DFT results

formula  symmetry  system  functional  result
Co2Ag3Ru3 intermetallic  Amm2  -  PBEsol  D(E) averaged from about 0.2 eV below to about 0.2 eV above EF 1.168 states/eV per atom; spin polarization near the Fermi level 0.59 %; maximum local spin moment 0.964 μ_B
AlNi5 intermetallic  Cmmm  -  rVV10  D(E) averaged from about 0.2 eV below to about 0.2 eV above EF 1.122 states/eV per atom; spin polarization near the Fermi level -46.27 %; maximum local spin moment 0.323 μ_B
ZnAu2Ga intermetallic  P63/mmc  at p = 7.5 GPa  r2SCAN  D(E) averaged from about 0.2 eV below to about 0.2 eV above EF 0.175 states/eV per atom
ScPtAu2 intermetallic  P4/mmm  -  r2SCAN+SOC  D(E) averaged from about 0.2 eV below to about 0.2 eV above EF 0.741 states/eV per atom